Calculated properties

At the r²SCAN+rVV10 with HSE06 band edges level, the W0.75Mo0.25S2/WTe2 vdW heterojunction (remark: this method failed a lab check: barrier for holes) shows a VBM of the bottom layer relative to the top layer of 1.19 eV.
At the r²SCAN+rVV10 with HSE06 band edges level, Mo0.5W0.5Te2 on MoTeSe (remark: this method failed a lab check: barrier for holes) shows a VBM of the bottom layer relative to the top layer of -0.775 eV.
According to r²SCAN+rVV10 with HSE06 band edges, the SnSe/WSi2N4 vdW heterojunction (remark: this method failed a lab check: barrier for holes) has a VBM of the bottom layer relative to the top layer of -1.09 eV.
According to r²SCAN+rVV10 with HSE06 band edges, the CaFI/MoSe2 vdW heterojunction (remark: this method failed a lab check: barrier for holes) has a VBM of the bottom layer relative to the top layer of 1.44 eV.
According to r²SCAN+rVV10 with HSE06 band edges, the MoSeTe/WTe2 vdW heterojunction (remark: this method failed a lab check: barrier for holes) has a VBM of the bottom layer relative to the top layer of 0.286 eV.
At the r²SCAN+rVV10 with HSE06 band edges level, the BiOBr/PtSTe vdW heterojunction (remark: this method failed a lab check: barrier for holes) shows a VBM of the bottom layer relative to the top layer of 2.95 eV.
At the r²SCAN+rVV10 with HSE06 band edges level, the MoTe2/WTe2 vdW heterojunction (remark: this method failed a lab check: barrier for holes) shows a VBM of the bottom layer relative to the top layer of 0.319 eV.
According to r²SCAN+rVV10 with HSE06 band edges, the Bi2Te2Se/WSe2 vdW heterojunction (remark: this method failed a lab check: barrier for holes) has a VBM of the bottom layer relative to the top layer of 0.331 eV.
At the r²SCAN+rVV10 with HSE06 band edges level, SrFI on TiNBr (remark: this method failed a lab check: barrier for holes) shows a VBM of the bottom layer relative to the top layer of 0.246 eV.
At the r²SCAN+rVV10 with HSE06 band edges level, PtSSe on PtSe2 (remark: this method failed a lab check: barrier for holes) shows a VBM of the bottom layer relative to the top layer of 0.163 eV.
At the r²SCAN+rVV10 with HSE06 band edges level, PtSeTe on WSeTe (remark: this method failed a lab check: barrier for holes) shows a VBM of the bottom layer relative to the top layer of 0.0718 eV.
At the r²SCAN+rVV10 with HSE06 band edges level, GaSe on Mo0.25W0.75Se2 (remark: this method failed a lab check: barrier for holes) shows a VBM of the bottom layer relative to the top layer of 1.00 eV.
At the r²SCAN+rVV10 with HSE06 band edges level, the MoTe2/WSi2N4 vdW heterojunction (remark: this method failed a lab check: barrier for holes) shows a VBM of the bottom layer relative to the top layer of -0.666 eV.
According to r²SCAN+rVV10 with HSE06 band edges, MgI2 on SnS (remark: this method failed a lab check: barrier for holes) has a VBM of the bottom layer relative to the top layer of 1.71 eV.
At the r²SCAN+rVV10 with HSE06 band edges level, the GeS/BiOI vdW heterojunction (remark: this method failed a lab check: barrier for holes) shows a VBM of the bottom layer relative to the top layer of -1.31 eV.
At the r²SCAN+rVV10 with HSE06 band edges level, the AlOCl/BiITe vdW heterojunction (remark: this method failed a lab check: barrier for holes) shows a VBM of the bottom layer relative to the top layer of 3.13 eV.
At the r²SCAN+rVV10 with HSE06 band edges level, the PtTe2/MoSi2N4 vdW heterojunction (remark: this method failed a lab check: barrier for holes) shows a VBM of the bottom layer relative to the top layer of -1.50 eV.
At the r²SCAN+rVV10 with HSE06 band edges level, the W0.25Mo0.75Se2/HfNI vdW heterojunction (remark: this method failed a lab check: barrier for holes) shows a VBM of the bottom layer relative to the top layer of 0.282 eV.
According to r²SCAN+rVV10 with HSE06 band edges, the BN/W0.75Mo0.25S2 vdW heterojunction (remark: this method failed a lab check: barrier for holes) has a VBM of the bottom layer relative to the top layer of 0.732 eV.
At the r²SCAN+rVV10 with HSE06 band edges level, GaS on GaGeTe (remark: this method failed a lab check: barrier for holes) shows a VBM of the bottom layer relative to the top layer of 1.52 eV.
According to r²SCAN+rVV10 with HSE06 band edges, ZrNI on PbI2 (remark: this method failed a lab check: barrier for holes) has a VBM of the bottom layer relative to the top layer of -1.42 eV.
According to r²SCAN+rVV10 with HSE06 band edges, the WS2/In2Se3-up vdW heterojunction (remark: this method failed a lab check: barrier for holes) has a VBM of the bottom layer relative to the top layer of -0.909 eV.
According to r²SCAN+rVV10 with HSE06 band edges, the W0.5Mo0.5Se2/MoSe2 vdW heterojunction (remark: this method failed a lab check: barrier for holes) has a VBM of the bottom layer relative to the top layer of -0.192 eV.
At the r²SCAN+rVV10 with HSE06 band edges level, the HfS2/MoTeS vdW heterojunction (remark: this method failed a lab check: barrier for holes) shows a VBM of the bottom layer relative to the top layer of 0.628 eV.
According to r²SCAN+rVV10 with HSE06 band edges, the PbI2/BiOBr vdW heterojunction (remark: this method failed a lab check: barrier for holes) has a VBM of the bottom layer relative to the top layer of -1.14 eV.
According to r²SCAN+rVV10 with HSE06 band edges, CF on WSi2N4 (remark: this method failed a lab check: barrier for holes) has a VBM of the bottom layer relative to the top layer of 3.38 eV.
According to r²SCAN+rVV10 with HSE06 band edges, the HfSe2/WS2 vdW heterojunction (remark: this method failed a lab check: barrier for holes) has a VBM of the bottom layer relative to the top layer of 0.0179 eV.
According to r²SCAN+rVV10 with HSE06 band edges, the PtSSe/In2Se3-tet vdW heterojunction (remark: this method failed a lab check: barrier for holes) has a VBM of the bottom layer relative to the top layer of 0.501 eV.
At the r²SCAN+rVV10 with HSE06 band edges level, the ScOBr/WS2 vdW heterojunction (remark: this method failed a lab check: barrier for holes) shows a VBM of the bottom layer relative to the top layer of 2.25 eV.
According to r²SCAN+rVV10 with HSE06 band edges, the MoSeTe/WSeS vdW heterojunction (remark: this method failed a lab check: barrier for holes) has a VBM of the bottom layer relative to the top layer of -0.844 eV.
At the r²SCAN+rVV10 with HSE06 band edges level, LaOCl on PtO2 (remark: this method failed a lab check: barrier for holes) shows a VBM of the bottom layer relative to the top layer of -0.181 eV.
According to r²SCAN+rVV10 with HSE06 band edges, Mg(OH)2 on MoTe2 (remark: this method failed a lab check: barrier for holes) has a VBM of the bottom layer relative to the top layer of 0.623 eV.